{"formula": "ZnCl on Zn-precovered Ru(0001) (15.7 Zn/nm²)", "case": "surface cell area 1.02 nm²", "xc": "rev-vdW-DF2", "shortest bond from adsorbate Zn to surface Zn [Å]": 2.59, "adsorbate Zn–Cl bond length [Å]": 2.12}